HfZr2S2Te3Se in Cm; r2SCAN+D3(BJ); energy of formation -1.39 eV/atom
YHSe2 in P21/m, sheet, 1 layer; LDA (remark: doubtful: it includes the strain energy of another functional's geometry); energy of formation -1.15 eV/atom
CuAg3Cd2Ge2S4Se4 in C2, #5; PET-OMat-S (machine-learned potential); energy of formation -0.33 eV/atom
SrSnS3 in R-3, #148; HSE06; energy of formation -1.13 eV/atom
WRhPt in I4mm; r2SCAN+rVV10 (remark: doubtful: it includes the strain energy of another functional's geometry); energy of formation -0.24 eV/atom
Sr2Ir2CuSi3 in Amm2, #38; LDA (remark: doubtful: it includes the strain energy of another functional's geometry); energy of formation -0.72 eV/atom
La2Y6AgAu3 in I4mm; MACE-MPA-0 (machine-learned potential); energy of formation -0.48 eV/atom
Ag2ClF2 in Fddd, #70; r2SCAN; energy of formation -1.04 eV/atom
PtAg in R-3m; PET-OMat-S (machine-learned potential); energy of formation -0.02 eV/atom
NaLiMgCoF6 in R3, #146; r2SCAN; energy of formation -3.03 eV/atom
Be8HfZr3 in Fmmm, #69; r2SCAN; energy of formation -0.19 eV/atom
Ni6TiSi3Ge in Amm2, #38; r2SCAN-L (remark: doubtful: it includes the strain energy of another functional's geometry); energy of formation -0.47 eV/atom
HfZrTaTe2Se4 in Cm; PET-OMat-S (machine-learned potential) (remark: doubtful: it includes the strain energy of another functional's geometry); energy of formation -0.98 eV/atom
Mg3Au2Zn4 in C2/m, #12; r2SCAN+SOC (remark: doubtful: it includes the strain energy of another functional's geometry); energy of formation -0.28 eV/atom
Ta8Pt in I4/mmm, #139; PET-OMat-S (machine-learned potential); energy of formation -0.19 eV/atom
YTiPd6 in Pmm2, #25; LDA (remark: doubtful: it includes the strain energy of another functional's geometry); energy of formation -0.67 eV/atom
Be2MgZnGe4N8 in Pm, #6; HSE06 (remark: doubtful: two programs disagree under PBEsol); energy of formation -0.48 eV/atom
Pb4Hg4Se7S in P3m1; r2SCAN; energy of formation -0.41 eV/atom
Ba2Au4SiGeS4Se4 in P2, #3; PBEsol; energy of formation -0.75 eV/atom
MgLaGa2Al in I-4m2, #119; rev-vdW-DF2 (remark: doubtful: it includes the strain energy of another functional's geometry); energy of formation -0.51 eV/atom
PdNi2P in Cmcm, #63; PBEsol; energy of formation -0.55 eV/atom
IrPt3Ni3 in R-3, #148; r2SCAN+rVV10 (remark: doubtful: it includes the strain energy of another functional's geometry); energy of formation -0.01 eV/atom
K2Sn4Se5S3 in P1, #1; r2SCAN; energy of formation -0.73 eV/atom
Mo2WPt6CuNi2 in Cmmm, #65; PBEsol; energy of formation -0.25 eV/atom